Calculated properties

| compound | symmetry | method | result |
|---|---|---|---|
| intermetallic Hf4W | I4/m | PET-OMat-S (machine-learned potential) | polycrystalline shear modulus in the Voigt-Reuss-Hill approximation 30.65 GPa; isotropic Young's modulus in the Voigt–Reuss–Hill (VRH) scheme 83.25 GPa; elastic stiffness c11 125.8 GPa; elastic stiffness c12 82.98 GPa; elastic stiffness c13 77.47 GPa; elastic stiffness c33 154.9 GPa |
| intermetallic NiPtAl2 | Fm-3m | HSE12s | calculated band gap 0.00 eV |